DFT results

According to r2SCAN meta-GGA, the 193Ir Mössbauer parameters of FeIrRh6 in #123 has a Mössbauer quadrupole splitting of iridium of 0.89 mm/s, a zz component of the Ir electric-field-gradient tensor in its principal axis system of 5.74 ×10²¹ V/m² and a ηQ(Ir) of 0.00.